Simulation summary

r2SCAN gives alpha-GeTe (-2% strain applied along the [1-100] axis) an average transverse strain of 0.774 %.
PBEsol predicts that wurtzite ZnS (P63mc) (+2.4% uniaxial strain along [0001]) has an average transverse strain of -0.567 %.
PBEsol gives AlB2-type YB2 (+2% strain applied along the [11-20] axis) an average transverse strain of -0.287 %.
PBEsol gives La2O2Se (P-3m1) (+2.25% strain applied along the [0001] axis) an average transverse strain of -0.624 %.
PBEsol predicts that tetragonal YC2 (-1% strain applied along the [001] axis) has an average transverse strain of 0.092 %.
PBEsol predicts that BeZnS2 (R3m) (+0.5% uniaxial strain along [0001]) has an average transverse strain of -0.116 %.
PBEsol gives NiAs-type SnCu (P6_3/mmc) (-1% strain applied along the [0001] axis) an average transverse strain of 0.255 %.
r2SCAN gives TiSiC2 (P3m1) (-1% strain applied along the [1-100] axis) an average transverse strain of 0.301 %.
r2SCAN gives Mg3Sb2 (P-3m1) (-1% uniaxial strain along [11-20]) an average transverse strain of 0.334 %.
PBEsol gives B2NP (P3m1) (+1.6% strain applied along the [1-100] axis) an average transverse strain of -0.224 %.
PBEsol predicts that ScAl2N3 (I-4m2) (-1% uniaxial strain along [110]) has an average transverse strain of 0.395 %.
PBEsol predicts that Sc2InN3 (I4/mmm) (-1.2% uniaxial strain along [001]) has an average transverse strain of 0.316 %.
r2SCAN predicts that CaC2-I (I4/mmm) (+1.5% uniaxial strain along [110]) has an average transverse strain of -0.181 %.
PBEsol gives NaInO2 (R-3m) (-1.5% strain applied along the [0001] axis) an average transverse strain of 0.236 %.
PBEsol predicts that ordered CdS0.5Se0.5 (P-4m2) (+1% strain applied along the [001] axis) has an average transverse strain of -0.417 %.
PBE+D3(BJ) predicts that brucite MgH2O2 (-0.5% strain applied along the [11-20] axis) has an average transverse strain of 0.100 %.